ZrSi2O6 [C222, No. 21], (010) biaxial strain, ε = +3% by PET-MAD-S 1.6 (machine-learned potential) -> V/N 17.3 Å³ per atom
TlIn3P4 [P3m1] by SevenNet-0 (machine-learned potential) -> formation energy per atom -0.10 eV per atom
TiTaNb2Co8 [R3m, No. 160] by WC -> average DOS within approximately ±0.4 eV of the Fermi level 1.455 states/eV per atom
CrMoN2 [Pmm2, No. 25] by MACE-MPA-0 (machine-learned potential) -> V/N 9.1 Å³ per atom
cubic BaTiO3 [Pm-3m, No. 221], at 4 GPa, relaxed from Imma by PBEsol+U (remark: doubtful: it includes the strain energy of another functional's geometry) -> H − H(Pm-3m) -0.16 meV atom⁻¹
Ta2O5 [Pmmn, No. 59], (010) biaxial strain, ε = +0.75% by PBE -> lattice constant a 3.899 Å, b-axis lattice constant 13.04 Å, c-axis length 3.934 Å, ρ_calc 7.335 g/cm^3, nearest-neighbor distance averaged over all atoms 1.915 Å, shortest center-to-vertex distance in the Ta coordination polyhedron 1.864 Å [experiment: unstrained Ta2O5 (phase not stated): density 8.2 g/cm³ (given as specific gravity)]
MgTe [P63mc], +1% uniaxial strain along [11-20] by PBEsol -> strain energy per atom 0.330 meV atom⁻¹, longitudinal stress in uniaxial tension (+) or compression (−) 0.317 GPa
RuCoNi2 [Cc, No. 9], uniaxially strained by -1.2% along [100] by PBE -> average DOS within approximately ±0.2 eV of the Fermi level 1.458 states/eV per atom, degree of spin polarisation around E_F -31.79 %, maximum local spin moment 1.608 μ_B, strain energy per atom 1.671 meV atom⁻¹, longitudinal stress in uniaxial tension (+) or compression (−) -3.618 GPa
Cu2O [Pn-3m, No. 224] by LDA -> lowest zone-center optical phonon frequency (negative if imaginary) 53.16 cm-1
La4Ni3O10 [I4/mmm, No. 139], (001) biaxial strain, ε = +0.8% by PBEsol -> average DOS within approximately ±0.4 eV of the Fermi level 0.239 states/eV per atom, strain energy per atom 1.069 meV atom⁻¹, average in-plane stress (σ_xx + σ_yy)/2 (tensile > 0) 2.147 GPa
rock-salt ScN, (111) biaxial strain, ε = +2% by PBEsol -> strain energy per atom 13.32 meV atom⁻¹, average in-plane stress (σ_xx + σ_yy)/2 (tensile > 0) 9.223 GPa
MnZn4 [Im-3m, No. 229], uniaxially strained by +2% along [001] by revTPSS (remark: not the ground state) -> net spin moment 0.00 Bohr magnetons per atom